DFT results

orthorhombic Fe14AlPb [Cmmm] by WC → calculated band gap 0.00 eV
Sr3MnFeO7 [I4mm] by HSE12s → calculated band gap 0.00 eV
HfTa5Si4 [P4/m] by WC (remark: doubtful: it includes the strain energy of another functional's geometry) → formation energy -0.63 eV/atom
tetragonal LaCoAs [I4_1md] by HSE06 (remark: doubtful: a missing or small moment may come from starting with too little spin, or none) → formation energy -0.75 eV/atom
cubic indium disilicate [Fd-3m], biaxial ε∥ = +1%, (001) plane by PBEsol → energy relative to the unstrained cell 2.602 meV/atom, mean in-plane stress, positive in tension 4.662 GPa
trigonal InSiS3 [P-31m], +1% strain applied along the [1-100] axis by rev-vdW-DF2 → calculated band gap 1.02 eV
monoclinic ZrNbSe3Te [Pm] by rVV10 → volume 25.4 Å³/atom
rhombohedral ordered Hg0.2Mg0.8Se0.4Te0.6 [R3m], -0.8% strain applied along the [11-20] axis by MACE-MPA-0+D3(BJ) (machine-learned potential) → energy relative to the unstrained cell 0.238 meV/atom, uniaxial stress, positive in tension -0.311 GPa
orthorhombic ordered CrTeBr0.5I0.5 [Pmm2], non-spin-polarized by rev-vdW-DF2 → volume 25.7 Å³/atom
rhombohedral Al2PbZrO6 [R3] by r2SCAN → calculated smallest direct gap 3.901 eV
tetragonal Mg2HfAl [P4/mmm] by MS2 → density of states within about 0.2 eV of the Fermi level 0.420 states/eV per atom, mean Fermi velocity 5.478 10⁵ m/s
triclinic C10H10Cl2CdN6O2 [P-1], biaxial ε∥ = +2.4%, (001) plane by r2SCANh → calculated smallest direct gap 3.819 eV
orthorhombic Au9Li [Pmmm] by HISS → calculated band gap 0.00 eV
orthorhombic FePd3 [Pmmn], +−+− spin arrangement by SOGGA → net magnetic moment 0.00 μB/atom; vs expt.: FePd3 (Cu3Au type, Pm-3m): saturation moment per atom 1.09 μB (0 K, ordered state)
CSe2 [P42/mnm], at 4 GPa by r2SCAN+D3(BJ) → mean electron effective mass 0.60 m_e
orthorhombic PuRu2Si2 [Fmmm], biaxial ε∥ = +2.4%, (001) plane by r2SCAN (remark: not the ground state; doubtful: the cell isn't fully relaxed) → density of states within about 0.4 eV of the Fermi level 0.734 states/eV per atom, spin polarisation near the Fermi level 8.68 %, largest spin moment on one atom 5.004 μB, energy relative to the unstrained cell 29.13 meV/atom, mean in-plane stress, positive in tension 7.780 GPa